Calculated properties

[Hg(C2H4NO2)2(H2O)2] species in an aqueous medium, distorted octahedral, singlet, ligand bound by 2 amine N and 2 carboxyl O; ligand, in any protonation state: glycinate by ωB97M-V/SMD//B3LYP-D4 with no outer waters -> intrinsic atomic orbital charge on Hg 1.37 e, mean intrinsic atomic orbital charge per glycinate ligand -0.71 e, mean intrinsic atomic orbital charge per water ligand 0.02 e, intrinsic atomic orbital charge on the most positive H 0.418 e
[Hg(C2O4)2(H2O)2]2− in water, distorted square pyramidal, singlet, ligand bound by 3 carboxyl O; ligand, in any protonation state: oxalate by ωB97M-V/SMD//B3LYP-D4 with no outer waters -> intrinsic atomic orbital charge on Hg 1.43 e, mean intrinsic atomic orbital charge per oxalate ligand -1.74 e, mean intrinsic atomic orbital charge per water ligand 0.03 e, intrinsic atomic orbital charge on the most positive H 0.423 e